monoclinic CoNi$_2$PdGe$_2$Si$_2$ in Pm was studied in LAK (remark: doubtful: it includes the strain energy of another functional's geometry), where its formation energy equals -0.17 eV per atom.
Within SevenNet-0 (machine-learned potential), tetragonal SrCu$_2$O$_2$ in I4$_1$/amd is found to have a formation energy of -1.40 eV per atom.
A 2D form of rhombohedral niobium(IV) selenide in R-3m (1 monolayer) was studied in LDA, where its formation energy equals -0.78 eV per atom.
orthorhombic TiGeSi in F222 was studied in optB88-vdW (remark: doubtful: it includes the strain energy of another functional's geometry), where its formation energy equals -0.37 eV per atom.
ZrTiSi2O8 in P1 was studied in r2SCAN (remark: doubtful: it includes the strain energy of another functional's geometry), where its formation energy equals -3.17 eV per atom.
Within LDA, a 2D form of Hf$_4$Se$_5$S$_3$ is found to have a formation energy of -1.44 eV per atom.
Within PBE, orthorhombic LaNi$_4$Pt in Cmmm is found to have a formation energy of -0.44 eV per atom.
Within PBE, orthorhombic Ni$_3$Sn$_2$ is found to have a formation energy of -0.25 eV per atom. Experimentally, Ni3Sn2 (NiAs type, P63/mmc) has a formation enthalpy of -46.05 kcal/mol, or -0.3994 eV/atom (298 K).